Compound; Space group; System; Functional; Remark; Result
MnP-type nickel monosilicide; Pnma, orthorhombic; -; r²SCAN + Boltzmann transport; this method missed its lab check; "electron mean free path at 295 K, as ρλ over the phonon-limited resistivity (along a) 12.2 nm; electron mean free path at 295 K, as ρλ over the phonon-limited resistivity (along b) 13.7 nm; electron mean free path at 295 K, as ρλ over the phonon-limited resistivity (along c) 15.8 nm; current-weighted electron mean free path at 295 K (along a) 13.0 nm; current-weighted electron mean free path at 295 K (along b) 14.7 nm; current-weighted electron mean free path at 295 K (along c) 16.1 nm"
D022 Al3Ti; I4/mmm; D022 structure; RPBE + Boltzmann transport; the same calculation in r2SCAN missed its lab check; "electron mean free path at 295 K, as ρλ over the phonon-limited resistivity (along a) 13.7 nm; electron mean free path at 295 K, as ρλ over the phonon-limited resistivity (along c) 13.6 nm; current-weighted electron mean free path at 295 K (along a) 14.7 nm; current-weighted electron mean free path at 295 K (along c) 14.0 nm"